Computed values

With PET-OMat-S (machine-learned potential), we obtain for tetragonal La2NiAlO6 (No. 123) a lowest optical-branch frequency at the BZ center (negative for an imaginary mode) of 73.95 cm-1.

Calculations on trigonal InAlN2 (No. 156) (+2% uniaxial strain along [0001], other dimensions held) with PET-OMat-S (machine-learned potential) yield a lowest optical-branch frequency at the BZ center (negative for an imaginary mode) of 146.3 cm-1.

Calculations on In2Ga3As5 (I-4m2) (+0.75% uniaxial strain along [110]) with MACE-MPA-0 (machine-learned potential) yield a lowest optical-branch frequency at the BZ center (negative for an imaginary mode) of 48.15 cm-1.

With DFT-LDA, we obtain for tetragonal CuZn2AlSe4 (No. 121) a lowest optical-branch frequency at the BZ center (negative for an imaginary mode) of 69.05 cm-1.

Calculations on hexagonal SiGe (No. 187) with GGA-PBE yield a lowest optical-branch frequency at the BZ center (negative for an imaginary mode) of 51.73 cm-1.

Calculations on B2 CuPd (Pm-3m) (+1% biaxial strain in the (001) plane) with AM05 yield a lowest optical-branch frequency at the BZ center (negative for an imaginary mode) of 218.6 cm-1.

With PET-OMat-S (machine-learned potential), we obtain for famatinite-type Ga3AlAs4 a lowest optical-branch frequency at the BZ center (negative for an imaginary mode) of 76.80 cm-1.

Calculations on TiRuAgAl (F-43m) with PET-OMAD-S (machine-learned potential) yield a lowest optical-branch frequency at the BZ center (negative for an imaginary mode) of 130.9 cm-1.

Calculations on MgSnSTe (P4/mmm) with MACE-MPA-0 (machine-learned potential) yield a lowest optical-branch frequency at the BZ center (negative for an imaginary mode) of -163.9 cm-1.

With SevenNet-0 (machine-learned potential), we obtain for rhombohedral InGa4N5 (No. 160) a lowest optical-branch frequency at the BZ center (negative for an imaginary mode) of 67.49 cm-1.

Calculations on tetragonal CsGaF4 (No. 119) with DFT-LDA yield a lowest optical-branch frequency at the BZ center (negative for an imaginary mode) of -45.14 cm-1.

With GGA-PBEsol, we obtain for RuSe2 (Pnnm) a lowest optical-branch frequency at the BZ center (negative for an imaginary mode) of 125.8 cm-1.

With GGA-PBEsol, we obtain for cubic PbTiO3 (Pm-3m) a lowest optical-branch frequency at the BZ center (negative for an imaginary mode) of -145.7 cm-1.

Calculations on cubic InBTeF4 (No. 216) with SevenNet-l3i5 (machine-learned potential) yield a lowest optical-branch frequency at the BZ center (negative for an imaginary mode) of -34.63 cm-1.

Calculations on CsAgO (I4/mmm) (+2% biaxial strain in the (001) plane) with GGA-PBE yield a lowest optical-branch frequency at the BZ center (negative for an imaginary mode) of 34.28 cm-1.

With MACE-MPA-0 (machine-learned potential), we obtain for monoclinic Al4GeO8 (No. 12) a lowest optical-branch frequency at the BZ center (negative for an imaginary mode) of 157.1 cm-1.